IrCl(CO)3* dissociation into IrCl(CO)2* and CO* on Ir(111) was studied in rev-vdW-DF2 (remark: it probably has a faster way to split), where its transition-state Ir–C bond length for the bond being broken equals 2.74 Å, its magnitude of the TS imaginary frequency with the slab atoms held fixed equals 96 cm-1, its net atomic Bader charges summed over the adsorbate in the transition state equals -0.41 e and its zero-point energy correction to the forward activation energy equals -0.01 eV. the reaction Ir(Cp)* → Ir* + (Cp)* on Al/Ir-terminated IrAl(110) was studied in rev-vdW-DF2 (remark: DFT didn't follow the whole path), where its transition-state Ir–C bond length for the bond being broken equals 2.97 Å, its magnitude of the TS imaginary frequency with the slab atoms held fixed equals 32 cm-1, its net atomic Bader charges summed over the adsorbate in the transition state equals -1.46 e and its zero-point energy correction to the forward activation energy equals -0.07 eV. the reaction Ir(acac)(CO)2* → Ir(acac)(CO)* + CO* on Si-terminated IrSi(011) (axes b < a < c) (acac: acetylacetonate) was studied in rev-vdW-DF2 (remark: the saddle has no imaginary mode on a rigid slab), where its transition-state Ir–C bond length for the bond being broken equals 2.07 Å, its net atomic Bader charges summed over the adsorbate in the transition state equals -1.02 e and its zero-point energy correction to the forward activation energy equals -0.02 eV.